Simulation summary

Q: What does LDA give for Pb2TiVO6 (space group P4/mmm) (remark: doubtful: it includes the strain energy of another functional's geometry)?
A: The heat of formation is -2.43 eV atom⁻¹.

Task: estimate the PBEsol result for Mo6PtAl (space group P-4m2) (-1.5% uniaxial strain along [100]).
Answer: lattice constant c 9.943 angstrom, calculated density 11.05 g/cc, mean nearest-neighbour distance 2.513 angstrom, shortest Pt–X distance (X in the first shell) 2.736 angstrom, d_max from Pt to its first coordination shell 2.790 angstrom and mean transverse normal strain 0.359 %

Task: estimate the rev-vdW-DF2 result for PdSeS (space group Pca21).
Answer: atomic volume 20.2 Å3/atom

Task: estimate the HSE03 result for a 2D form of B2NP (-1.5% equibiaxial in-plane strain).
Answer: EA 2.77 eV

Q: What does PBE give for monoclinic C2GePb3 (space group P2_1, No. 4)?
A: The heat of formation is 1.14 eV atom⁻¹.

Task: estimate the PBEsol result for L11 CuNi (at 1.5 GPa).
Answer: a-axis length 2.465 angstrom, lattice constant c 12.18 angstrom, calculated density 9.508 g/cc and mean nearest-neighbour distance 2.465 angstrom

Q: What does PBE give for monoclinic AsGaInSb (space group Cm, No. 8) (under biaxial strain of +3% in the (010) plane)?
A: The strain energy is 15.42 meV per atom and the mean in-plane stress (negative in compression) is 2.700 GPa.

Q: What does r2SCAN+rVV10 give for rhombohedral CdHgS2 (space group R3m, No. 160)?
A: The atomic volume is 23.6 Å3/atom.

Task: estimate the HSE06@PBE result for Ga2Al2SbAs3 (space group Cm) (+2.25% biaxial strain in the (010) plane, other dimensions held).
Answer: calculated lowest direct bandgap 0.751 eV

Q: What does PBE give for orthorhombic HfO6Pb2Ti (space group Pmm2, No. 25) (under biaxial strain of -2% in the (001) plane)?
A: The atomic volume is 14.1 Å3/atom.

Task: estimate the MACE-MPA-0 (machine-learned potential) result for orthorhombic MnPd2 (space group Pnma, No. 62) (under biaxial strain of -1% in the (001) plane).
Answer: atomic volume 15.2 Å3/atom

Task: estimate the PBE result for orthorhombic Ta2O5 (tantalum(V) oxide) (space group Pmm2, No. 25) (under biaxial strain of +1.6% in the (001) plane).
Answer: harmonic mean of the directional hole effective masses 1.808 m0

Task: estimate the PBE result for monoclinic FeNi2Pt (space group P2/m, No. 10).
Answer: density of states within about 0.2 eV of the Fermi energy 1.024 states/eV per atom, avg. Fermi velocity vF 2.881 10⁵ m/s, spin polarization near EF -63.76 % and highest spin moment of any atom 2.811 μ_B

Q: What does PBEsol give for cubic B4P3Sb (space group P-43m, No. 215) (under biaxial strain of +3% in the (110) plane)?
A: The me* is 0.32 m0.

Task: estimate the PET-OMat-S (machine-learned potential) result for rhombohedral CoNi2O6Te (space group R3, No. 146).
Answer: G_VRH 71.02 GPa, Young's modulus E in the Hill approximation 184.6 GPa, C11 275.5 GPa, C12 117.2 GPa, C13 95.60 GPa and C33 227.5 GPa

Q: What does PET-OMat-S+D3(BJ) (machine-learned potential) give for rhombohedral Au4BiIn (space group R3, No. 146) (under biaxial strain of -1.5% in the (0001) plane)?
A: The atomic volume is 20.1 Å3/atom.

Task: estimate the r²SCAN result for tetragonal Al7NiPt2Ru4 (space group P4mm, No. 99) (under uniaxial strain of +2.4% in the [110] direction).
Answer: atomic volume 13.5 Å3/atom

Task: estimate the HSE06@PBE result for orthorhombic AlAs3Ga3P (space group Amm2, No. 38).
Answer: calculated lowest direct bandgap 1.435 eV

Task: estimate the r2SCAN+rVV10 result for orthorhombic GeSi3TaTi (space group C222, No. 21) (remark: doubtful: it includes the strain energy of another functional's geometry).
Answer: heat of formation -0.44 eV atom⁻¹

Q: What does LDA give for rhombohedral C2HfSi (space group R3m, No. 160)?
A: The calculated band gap is 1.15 eV.

Task: estimate the PBE result for orthorhombic Al2Mo3Nb3 (space group Pmm2, No. 25).
Answer: density of states within about 0.2 eV of the Fermi energy 0.949 states/eV per atom

Task: estimate the LDA result for orthorhombic Al3Sb4Y (space group Pmm2, No. 25).
Answer: density of states within about 0.2 eV of the Fermi energy 0.372 states/eV per atom

Q: What does PBE give for hexagonal Ag3Al2In3 (space group P-6m2, No. 187)?
A: The calculated density is 7.052 g/cc, the mean nearest-neighbour distance is 2.884 angstrom, the a-axis length is 6.630 angstrom, the lattice constant c is 4.466 angstrom and the ⟨dNN⟩ (Al site, 12-fold coordination) is 3.101 angstrom.

Q: What does PET-OMat-S (machine-learned potential) give for orthorhombic HgMg2Te3 (space group Imm2, No. 44)?
A: The atomic volume is 35.3 Å3/atom.

Task: estimate the r²SCAN result for Fe2CoPt (space group Amm2) (+1.5% uniaxial strain along [001]).
Answer: total magnetic moment per atom 2.06 Bohr magnetons per atom

Q: What does PBE give for Tl2CdSnTe4 (space group I-42m) (on the lattice of Tl2CdGeTe4)?
A: The calculated band gap is 0.34 eV.

Task: estimate the rev-vdW-DF2 result for orthorhombic BiO6Sn2Ta (space group Pmm2, No. 25).
Answer: me* 0.60 m0

Q: What does PBE+D3 give for rhombohedral Ba2HgIn2O6 (space group R-3m, No. 166)?
A: The atomic volume is 20.0 Å3/atom.

Q: What does LDA give for O1-nickel(IV) oxide (+1.5% biaxial strain in (0001), no Poisson relaxation)?
A: The calculated band gap is 0.46 eV.

Q: What does PBEsol+U give for cubic BaHf2O6Sr (space group Fm-3m, No. 225)?
A: The calculated band gap is 3.73 eV.

Q: What does AM05 give for tetragonal Cd2Te3Zn (space group I-4m2, No. 119)?
A: The atomic volume is 32.5 Å3/atom.

Task: estimate the LDA (VWN) result for trigonal AuCu2In3 (space group P-3m1, No. 164).
Answer: density of states within about 0.4 eV of the Fermi energy 0.417 states/eV per atom